1. O interstitial near the Ge(001) interface with Al2O3, 0.5 Å into the Ge from interface 2, the lower (001) face of Ge against Al2O3, bonded to 3 Ge at charge 0, bonded to 1 Al + 2 Ge at charge -2: HISS (remark: one site in one model; includes a wider rearrangement of the stack; the defect moves or rebonds away from this site; not converged with the cell's size; its depth differs with its charge; the same calculation in HSE06 missed its lab check) Hubbard U of the defect level, U_eff, with q = -1 as the middle charge state 0.25 eV
2. amorphous In-Ga mixed oxide with a molar In-to-Ga ratio of 1:5, Ga atom (bonded to 5 O; 2.99 Å from the defect) at interstitial H (charge -1; as H on metal; nearest metals Ga at 1.6 Å, In at 2.1 Å, Ga at 3.0 Å, Ga at 3.0 Å and Ga at 3.3 Å): r²SCAN (remark: such values missed their lab check; a learned potential made the glass; usually not the lowest form at this charge) ⁷¹Ga quadrupolar coupling constant C_Q 12.2 MHz, electric-field-gradient (EFG) asymmetry η 0.37
3. short-circuited CoSi2(001)/Hf0.5Zr0.5O2(001)/CoSi2(001) capacitor with a ferroelectric Pca2_1 film and Si-terminated electrodes, 8 cation planes thick, ordered alloy, fluorite-type CoSi2 strained to fit the film, abrupt single-domain model, polarization counted from cubic fluorite, with 1/2 N added for each outermost cation at its top interface, at the top electrode: RPBE on r²SCAN+rVV10 geometries (remark: the same calculation in r2SCAN+rVV10 missed its lab check; the electrode is strained by up to 5.1%; includes any change in the interface's bonding) change in electron barrier height on polarisation reversal (pointing away from the electrode minus towards it) 0.19 eV
4. Si3H8* → SiH3SiH2SiH2* + H* over Si-terminated tetragonal MoSi2(112) in the presence of 1.8 C6H6 per nm², supercell area of 1.65 nm²: rev-vdW-DF2 (remark: this method missed its lab check on clean surfaces' barriers; an adsorbed state may be short-lived) reverse reaction barrier with respect to separately adsorbed products 1.42 eV
5. clean GaAs(110) surface after uptake of 1.5 F atoms/nm², reaction 1/2 F2(g) → F(surface), 1.35 nm² supercell: rev-vdW-DF2//r²SCAN+rVV10 (remark: r2SCAN+rVV10 missed its lab check on metals; a rebuilt layer, which a real surface needn't reach) average reaction energy from zero to this coverage -3.11 eV
6. elementary reaction Si2H6* → SiH3SiH2* + H* on Si-terminated WSi2(112) (tetragonal phase) at a preadsorbed Si coverage of 14.5 nm⁻², supercell area of 1.24 nm²: harmonic transition-state theory on RPBE//rev-vdW-DF2 (remark: the surface itself rearranges; the layer rearranges into a lower form than its reference; an adsorbed state may be short-lived; the search may have missed a lower arrangement of the layer) log10 of the rate constant of the forward reaction in s⁻¹ at 200 °C 6.9, log10 of the rate constant of the forward reaction in s⁻¹ at 300 °C 7.7, log10 of the rate constant of the forward reaction in s⁻¹ at 400 °C 8.2
7. the gas-phase ligand exchange AlH(CH3)2 + Si(CH3)3(N(CH3)2) → Al(N(CH3)2)(CH3)2 + SiH(CH3)3: CCSD(T)//ωB97X-D3(BJ) (remark: not checked against measurements) ΔH_rxn at 298 K -41.5 kJ mol⁻¹
8. the aqueous cleavage of the Si-O bond of Si(NH2)(OH)2-OSiH3 (a cluster model of silicon oxynitride) by acid hydrolysis with H3O⁺, 3 further explicit waters, etchant at 1 mol/L, associative path: LC-ωPBE-D3(BJ)/SMD//B3LYP-D4 (remark: this method missed its lab check) G(TS3, H transfer) − G(isolated reactants) at 25 °C 8.0 kJ mol⁻¹
9. the aqueous cleavage of the Si-Sb bond of SiH2(OH)-SbH2 (a cluster model of antimony-doped silicon) by acid hydrolysis with H3O⁺, 3 further explicit waters, etchant at 1 mol/L, associative path: r²SCAN-D4/SMD//B3LYP-D4 (remark: this method missed its lab check; probably too high, as the hydronium must stay beside the bond) G(reactant complex) − G(separated reactants) at 25 °C 28.9 kJ mol⁻¹, ΔG(TS1) relative to reactants at infinite separation, 2 H transfers, 25 °C 100.1 kJ mol⁻¹, free energy ΔG of the first reaction intermediate (scissile bond intact) relative to the separate reactants at 25 °C 86.1 kJ mol⁻¹, free energy of intermediate 2 (an adduct) with respect to the isolated reactants at 25 °C 95.8 kJ mol⁻¹, ΔG(TS3, Si–Sb cleavage + H transfer) vs. separated reactants at 25 °C 95.9 kJ mol⁻¹, Gibbs free energy change from the separated reactants to the product complex at 25 °C -33.2 kJ mol⁻¹
10. HfH(NH) adsorbed on HfN(100) exposing both Hf and N atoms: rev-vdW-DF2 N–H bond length in the adsorbate 1.02 Å
11. gas-phase protolysis Ti(N(CH3)2)2Cl2 + HI → Ti(N(CH3)2)2ClI + HCl: r²SCAN-D4//ωB97X-D3(BJ) (remark: the same calculation in ωB97M-V missed its lab check on activation energies) singlet TS enthalpy relative to isolated reactants (T = 298 K) 26.3 kJ mol⁻¹
12. ferroelectric orthorhombic HfO2, complex formed by an Y atom occupying a Hf lattice site and a H interstitial (Y(Hf)–H(i)), charge +1, spin 1/2, about C1 symmetry, nucleus: Hf with 7 O at 2.05 to 2.22 Å, 2.15 Å from the atom with the most spin: HSE (remark: the electron may be partly the host's own; the isotropic part lacks core polarization) smallest-magnitude principal value of the ¹⁷⁷Hf hyperfine tensor -20.1 MHz, intermediate-magnitude principal value of the ¹⁷⁷Hf hyperfine tensor -21.6 MHz, ¹⁷⁷Hf HFC principal value Aii (greatest in magnitude) -22.9 MHz
13. amorphous In-Ga mixed oxide with a molar In-to-Ga ratio of 3:1, O atom (bonded to 3 In and 1 Ga; 3.74 Å from the defect) at interstitial H (charge -1; as H on metal; nearest metals Ga at 1.6 Å, Ga at 2.9 Å, In at 2.9 Å, In at 3.0 Å and Ga at 3.2 Å): LAK on r²SCAN geometries (remark: such values missed their lab check; a learned potential made the glass; usually not the lowest form at this charge; the sign means little, as η is near 1) ¹⁷O quadrupolar coupling constant C_Q 1.62 MHz
14. transition state for N diffusion into Ru(10-11), N at 1.5 at./nm², between its strongest binding sites 0 to 2.15 Å and 2.15 to 4.3 Å under the surface: rev-vdW-DF2 perpendicular height of nitrogen measured from the outermost atoms of the clean surface -2.61 Å, N–Ru nearest-neighbour distance 1.83 Å, atoms-in-molecules (AIM) charge of nitrogen -0.88 e
15. NH2- and NH-covered beta-phase Si3N4(0001) (6.0 and 6.0 per nm², respectively), C atom (in a molecule with no bond to the surface; bonded to 3 H and N; one of 8 alike) of intact adsorbed Sn(NMe2)4, adsorbed at a surface density of 0.67 × 10¹⁴ per cm²: PBEsol ΔSCF on r²SCAN+rVV10 geometries (remark: not checked against measurements) C 1s XPS peak shift in binding energy, referenced to the C site bonded to 3 H and N in the gas-phase TDMASn precursor -0.53 eV
16. bare monoclinic WO3(001), etch step *OH + *OH → *O + H2O(g) (H2O forming from OH and a neighbouring OH; once the site has reacted with 2 HF), 1.08 nm² cell: RPBE//r²SCAN+rVV10 (remark: not checked against measurements; a better way to the gas may need less; the initial surface may have a lower form) overall energy barrier, desorption included (largest energy rise from any state to any later state) 1.45 eV
17. reaction in which aqueous H2O2 oxidizes the germanium–germanium bond of the Ge(SiH3)2(OH)-GeH3 cluster model for SiGe, oxidation in a single elementary step, 1 molar etchant, 3 more waters included explicitly: ωB97M-V/SMD//B3LYP-D4 (remark: this method missed its lab check; the change with temperature is unreliable; ωB97M-V's barriers for Ge and SiGe are far above those from measured etch rates) log10(k_Eyring/s⁻¹) per bond at 80 °C with 1 mol/L etchant -10.9
18. beta-Ga2O3 [C2/m], complex formed by a Ge atom occupying a Ga lattice site and a Zn atom occupying a Ga lattice site (GeGa–ZnGa), charge +1, spin 1/2, on the Ga site with 4 O at a mean 1.84 Å and the Ga site with 4 O at a mean 1.84 Å, about C1 symmetry, nucleus: O with 3 Ga at 1.87 to 2.02 Å, 2.41 Å from the atom with the most spin: HSE ¹⁷O hyperfine coupling (Axx + Ayy + Azz)/3 -50.9 MHz, uniaxial hyperfine constant b of the oxygen-17 nucleus (A∥ = a + 2b) -38.2 MHz, nuclear quadrupole coupling constant of ¹⁷O 1.43 MHz, EFG asymmetry (Vxx − Vyy)/Vzz 0.01, Voronoi spin population of the atom 0.225 electrons, local s-channel spin population (PAW-sphere projection) 0.008 electrons
19. reaction Sc(acac)3* → Sc(CH3C(O)CHC(CH2)O)(acac)2* + H* on Al/Sc-terminated Al3Sc(111) precovered with 4.9 CH3 per nm², 2.03 nm² cell, acac: acetylacetonate: optB88-vdW//rev-vdW-DF2 (remark: the same calculation in rev-vdW-DF2 missed its lab check on clean surfaces' barriers; any barrier to entering the layer is left out) apparent activation barrier, referenced to the gas-phase reactant -0.69 eV
20. wz-ZnO with a cation-site Ca concentration of 25%, +2% biaxially strained (0001) film, disorder represented by a single Zn36Ca12O48 SQS, concerted polarization flip through the flat-layered hexagonal structure: HSE06 on r²SCAN+rVV10 geometries computed band-gap energy (at the transition state) 3.37 eV
21. bilayer of α-In2Se3-type In2Te3 (fourfold side down) in AbBcA BcCaB stacking, sites labeled bottom to top, uppercase for anions and lowercase for cations: HSE06 on r²SCAN+rVV10 geometries (remark: not checked against measurements; a layer's own planes slip at some shifts, so it may keep its form only by symmetry) computed band-gap energy 0.36 eV
22. fluorinated rutile GeO2(110), with 5.6 terminal F and 5.6 bridging F per nm², recoil ejection of Ge from the surface, kick along the outward normal to the Ge atom, which has 4 Ge-O and 2 Ge-F bonds to the surface and lies 1.96 Å below the highest atom, 1.07 nm² cell at 0 K, one trajectory after a recoil of 17.16 eV, the departing fragment being the kicked atoms with any ligands that hung on them, less any that have broken away: r²SCAN molecular dynamics force opposing the fragment's departure at 94.39 fs -1.43 eV/Å, force opposing the fragment's departure at 111.81 fs 3.13 eV/Å, force opposing the fragment's departure at 129.59 fs 4.56 eV/Å
23. Ti_W in a-Ta40W35Si25, avg. over sites: r²SCAN (remark: not checked against measurements; a learned potential made the glass; only 2 sites gave a value) substitutional energy with respect to bulk titanium and bulk tungsten -0.74 eV
24. gaseous WO2Br2, name: dibromodioxotungsten: binary-encounter-Bethe (BEB) theory on G0W0 levels//ωB97X-D3(BJ) (remark: not checked against measurements) maximum total ionisation cross section by electron impact 14.8 Å², electron energy at the ionization cross section maximum 76 eV
25. Co [P63/mmc], free-standing 1.34 nm diameter [0001] nanowire, 54 atoms in one repeat length: GGA-PBEsol (remark: a lower magnetic state may have been missed) max. site magnetic moment 1.82 μ_B, min. on-site moment μ_min (negative if antiparallel to μ_max) 1.53 μ_B, signed sum of atomic magnetic moments in the 54-atom cell 90.42 μ_B
26. ordered Ga0.75Al0.25P [P-43m], Ni atom occupying an Al lattice site (NiAl), atomically ordered alloy: DD-RSH-CAM (remark: this method missed its lab check on levels) emission FWHM at 300 K for electron capture in charge state 0 0.22 eV
27. hydrogen transfer from adsorbed CH2OH to the Si-terminated HfSi(210) surface (b < c < a setting) to form adsorbed HCHO: optB88-vdW//rev-vdW-DF2 (remark: the same calculation in rev-vdW-DF2 missed its lab check) Ea from the adsorbed reactant 0.65 eV
28. amorphous phase of GeS2, reaction S-S + CH3OH → S-OCH3 + H-S of one molecule with one S-S bond, one 2.06 Å site chosen for a low transition-state energy, attacked S having 1 S and 1 Ge nearest neighbours, leaving S having 1 S and 1 Ge, at an angle of 100° to the bond: transition-state theory on r²SCAN+rVV10 (remark: not checked against measurements; a learned potential made the glass; other bonds change too; the highest of 2 saddles; a higher saddle may lie on the way; no tunnelling or back reaction) log10(A/s⁻¹) at 900 °C (ZPE term included in A) 11.1
29. amorphous In-Zn mixed oxide with a molar In-to-Zn ratio of 2:1, O atom (bonded to 4 In at 2.05 to 2.29 Å), non-defective cell, melt-quench realization 3: r²SCAN with semicore states (remark: such values missed their lab check; a learned potential made the glass) ¹⁷O quadrupolar coupling constant C_Q -2.66 MHz
30. h-BN [P63/mmc], Cu interstitial (Cu(i)): HSE (remark: a lower state may be missing; less sure for a partly filled d or f shell; a charge may not be stable; the host's gap may be too narrow; this method missed its lab check) ε(+1/0) − Ev 4.36 eV, donor ionization energy (+1/0) 1.15 eV, acceptor ionization energy (0/−1) 4.55 eV, Ec − ε(0/−1) 0.97 eV
31. surface reaction CHCC* → CCC* + H* over θ-CuAl2(101) (Al/Cu termination): r²SCAN+rVV10//rev-vdW-DF2 (remark: not checked against measurements; the surface itself rearranges) ΔEr (each adsorbed species calculated separately) 0.61 eV
32. the reaction CH3NCH2* → CH3N* + CH2* on Co/Si-terminated CoSi2(110): rev-vdW-DF2 (remark: this method missed its lab check) Ea from the adsorbed reactant 0.83 eV, apparent activation barrier, referenced to the gas-phase reactant -1.06 eV